## titanium monosilicide in Pnma, C in an interstitial position, another low site, C next to 4 Ti and 2 Si, 1.78 Å from the nearest ideal Ti site
r²SCAN results
remark: not checked against measurements
relative energy (above r2SCAN's most stable site, which has C next to 2 Si and 4 Ti; without zero-point energy): 0.01 eV

## copper dialuminide in I4/mcm, P in an interstitial position, another low site, P next to 5 Al and 2 Cu, host Al displaced off the lattice sites, 1.54 Å from the nearest ideal Al site
PBEsol on rescaled r2SCAN geometries results
remark: not checked against measurements
relative energy (above r2SCAN's most stable site, which has P next to 4 Al; without zero-point energy): 0.03 eV